DFT results

1. ScAuO3 [Cmmm]: DFT-LDA theoretical band gap 0.73 eV
2. MgLiKS2 [I-4m2]: TPSSh theoretical band gap 4.11 eV